DFT results

orthorhombic AlGaNAs (Pmc2₁) | optB88-vdW (remark: doubtful: it includes the strain energy of another functional's geometry) | ΔEf: -0.55 eV/atom
orthorhombic AlB₃P₂Bi₂ (Cmm2) | PET-OMat-S (machine-learned potential) | ΔEf: 0.41 eV/atom
TiPdAl (P-62m) | HSE06 | ΔEf: -0.74 eV/atom
KCaSb (P4/nmm) | HSE06 | ΔEf: -0.90 eV/atom